Simulation summary

With PBEsol on rescaled r2SCAN geometries, we obtain for a self-supporting film (orientation (110), thickness 1.82 nm) of TiSi2 (Cmcm, no. 63) (32 atomic layers, both faces Si-terminated and cut 0.40 Å above the next Si layer, 300 K, current along [001]) (remark: not checked against measurements) a ballistic conductance per unit width for a Fermi level shift of -0.2 eV of 5.31 G₀/nm, a ballistic conductance per unit width for a Fermi level shift of -0.1 eV of 5.44 G₀/nm, a ballistic conductance per unit width for a Fermi level shift of +0.1 eV of 6.99 G₀/nm and a ballistic conductance per unit width for a Fermi level shift of +0.2 eV of 6.91 G₀/nm.
Calculations on a self-supporting film (orientation (100), thickness 2.98 nm) of ZrN (Fm-3m, no. 225) (13 atomic layers, 300 K, current along [001]) with DFT-r2SCAN (remark: not checked against measurements) yield a ballistic conductance per unit width for a Fermi level shift of -0.2 eV of 34.8 G₀/nm, a ballistic conductance per unit width for a Fermi level shift of -0.1 eV of 35.8 G₀/nm, a ballistic conductance per unit width for a Fermi level shift of +0.1 eV of 36.8 G₀/nm and a ballistic conductance per unit width for a Fermi level shift of +0.2 eV of 38.2 G₀/nm.
With DFT-r2SCAN, we obtain for a self-supporting film (orientation (110), thickness 1.3 nm) of Al3Sc (Pm-3m, no. 221) (9 atomic layers, both faces Al-terminated, with 4.2 N atoms/nm² adsorbed in an ordered layer on the top face, 300 K, current along [001]) (remark: not checked against measurements) a G_ball/W of 7.89 G₀/nm, an area-specific ballistic conductance G_bal/A of 0.470 ×10¹⁵ S/m², a ballistic conductance per unit area relative to bulk of 0.809, a fraction of bulk conductivity at the same constant scattering time of 0.513 and a G_bal/G_bal,clean along the same crystal direction of 0.762.
Calculations on a self-supporting film (orientation (100), thickness 0.66 nm) of CoSi (P2_13, no. 198) (12 atomic layers, both faces Co/Si-terminated and cut 0.87 Å above the next Co/Si layer, with 5.2 Cl atoms/nm² adsorbed in an ordered layer on the top face, 300 K, current along the more conductive in-plane <100> axis) with RPBE on rescaled r2SCAN geometries (remark: not checked against measurements; a lower magnetic state may have been missed; functionals differ widely on its moments) yield a ballistic conductance per unit width for a Fermi level shift of -0.2 eV of 2.45 G₀/nm, a ballistic conductance per unit width for a Fermi level shift of -0.1 eV of 2.04 G₀/nm, a ballistic conductance per unit width for a Fermi level shift of +0.1 eV of 3.07 G₀/nm and a ballistic conductance per unit width for a Fermi level shift of +0.2 eV of 3.15 G₀/nm.
With PBEsol on rescaled r2SCAN geometries, we obtain for a self-supporting film (orientation (110), thickness 1.46 nm) of OsSi (Pm-3m, no. 221) (7 atomic layers, 300 K, current along [001]) (remark: not checked against measurements) a ballistic conductance per unit width for a Fermi level shift of -0.2 eV of 13.7 G₀/nm, a ballistic conductance per unit width for a Fermi level shift of -0.1 eV of 12.6 G₀/nm, a ballistic conductance per unit width for a Fermi level shift of +0.1 eV of 11.0 G₀/nm and a ballistic conductance per unit width for a Fermi level shift of +0.2 eV of 10.6 G₀/nm.
With RPBE on rescaled PBEsol geometries, we obtain for a self-supporting film (orientation (100), thickness 2.94 nm) of Co (Fm-3m, no. 225) (17 atomic layers, 300 K, current along [001]) (remark: not checked against measurements; a lower magnetic state may have been missed) a ballistic conductance per unit width for a Fermi level shift of -0.2 eV of 51.7 G₀/nm, a ballistic conductance per unit width for a Fermi level shift of -0.1 eV of 53.8 G₀/nm, a ballistic conductance per unit width for a Fermi level shift of +0.1 eV of 57.5 G₀/nm and a ballistic conductance per unit width for a Fermi level shift of +0.2 eV of 55.8 G₀/nm.
With DFT-r2SCAN, we obtain for a self-supporting film (orientation (100), thickness 1.08 nm) of PtAl2 (Fm-3m, no. 225) (7 atomic layers, both faces Al-terminated, 300 K, current along [001]) (remark: not checked against measurements) a G_ball/W of 10.4 G₀/nm, an area-specific ballistic conductance G_bal/A of 0.745 ×10¹⁵ S/m², a ballistic conductance per unit area relative to bulk of 0.809 and a fraction of bulk conductivity at the same constant scattering time of 0.647.
With DFT-r2SCAN, we obtain for a self-supporting film (orientation (110), thickness 4.94 nm) of W (Im-3m, no. 229) (22 atomic layers, 300 K, current along [001]) (remark: not checked against measurements) a G_ball/W of 58.3 G₀/nm, an area-specific ballistic conductance G_bal/A of 0.915 ×10¹⁵ S/m², a ballistic conductance per unit area relative to bulk of 1.05 and a fraction of bulk conductivity at the same constant scattering time of 0.968.